[GGA-PBEsol] RbSnAs (rubidium tin arsenide) (space group P63mc, #186): bulk modulus = 27 GPa
[GGA-PBEsol] HfNb3N4 (hafnium niobium nitride) (space group P-6m2, #187): bulk modulus = 324 GPa
[rev-vdW-DF2] silicon carbide (SiC) (space group P-6m2, #187): bulk modulus = 94 GPa; vs experimental value: SiC (β (cubic), F-43m): bulk modulus = 224 GPa
[GGA-PBEsol] hexagonal vanadium diboride: bulk modulus = 299 GPa; vs experimental value: bulk modulus = 286 GPa